When PdHgAs(112) surface (space group I4/mmm, tetragonal) is calculated with PBEsol, the E$_{vac}$ − E$_{F}$ is 4.81 eV.
When Dy$_{3}$NiAl$_{3}$Ge$_{2}$(10-10) surface (space group P-62m, hexagonal) (ISPIN = 1) is calculated with r2SCAN, the E$_{vac}$ − E$_{F}$ is 3.07 eV.
When Li$_{2}$CaO(110) surface (space group P4/nmm, tetragonal) is calculated with r2SCAN, the E$_{vac}$ − E$_{F}$ is 2.41 eV.
When the (001) surface of CaRhIr (space group Cmcm) is calculated with r2SCAN, the E$_{vac}$ − E$_{F}$ is 2.50 eV.
When Rb$_{4}$O(112) surface (space group I4/mmm, tetragonal) is calculated with r²SCAN+rVV10, the E$_{vac}$ − E$_{F}$ is 1.91 eV.
We ran r2SCAN on the (11-20) surface of Mn2Ni8Ga3Al2Si (space group R-3m) and found that its E$_{vac}$ − E$_{F}$ is 4.75 eV.
We ran r²SCAN+rVV10 on YBiSe$_{2}$(01-12) surface (space group R-3m, rhombohedral) and found that its E$_{vac}$ − E$_{F}$ is 4.31 eV.
When Lu$_{3}$GeS$_{2}$(10-1) surface (space group C2/c, monoclinic) is calculated with r2SCAN, the E$_{vac}$ − E$_{F}$ is 3.17 eV.
We ran r2SCAN on the (20-1) surface of Mg5In6 (space group C2/m) and found that its E$_{vac}$ − E$_{F}$ is 3.86 eV.
When ScNiC$_{2}$(100) surface (space group Amm2, orthorhombic) (ISPIN = 1) is calculated with PBEsol, the E$_{vac}$ − E$_{F}$ is 2.76 eV.
We ran r2SCAN on Ca$_{2}$Rh$_{3}$Sb(10-11) surface (space group R-3m, rhombohedral) and found that its E$_{vac}$ − E$_{F}$ is 2.64 eV.
When ordered Ba$_{0.5}$Ca$_{0.5}$Si$_{2}$(112) surface (space group I-4m2, tetragonal) is calculated with r2SCAN, the E$_{vac}$ − E$_{F}$ is 3.43 eV.